Calculated properties

r2SCAN gives Cu2InAlS4 (space group I-42m) a shear modulus G of 32 GPa and a Young modulus of 85 GPa.
rev-vdW-DF2 predicts that Th3P2N2 (space group R-3m) has a theoretical density of 8.74 g cm⁻³ and a ΔE vs. competing phases of -69 meV atom⁻¹.
r2SCAN gives Ti4VBi2 (space group I4/mcm) a formation enthalpy of -0.22 eV atom⁻¹.
r2SCAN+rVV10 gives a Sn2Te3(102) slab (space group Pnma) a surface formation energy of 0.26 J/m².
HSE06 predicts that Cu2Al2Te3Se (space group C2) has an atomic volume of 26.1 Å³/atom.
r2SCAN predicts that CuRh2Se4 (space group Fd-3m) has a theoretical density of 7.11 g cm⁻³, a ΔE vs. competing phases of -41 meV atom⁻¹, a cohesive energy of 4.04 eV atom⁻¹ and a density of states at the Fermi energy of 0.76 per eV per atom.
Experimentally, Nb2N (β, hexagonal close-packed, P63/mmc) has a resistivity of 142 μΩ cm. phonons alone in r2SCAN, at 300 K predicts that β-Nb2N has an electron λ_mfp (300 K, r2SCAN, any SOC correction applied) of 5.0 nm and a resistivity due to electron-phonon scattering at room temperature of 32.86 μΩ·cm.
a thermal average over PBEsol's bands (fitted to HSE06's) predicts that BeAl2SiN4 (space group I-42m) has an electron conductivity mass m*_c from the HSE06 band structure of 0.369 m₀.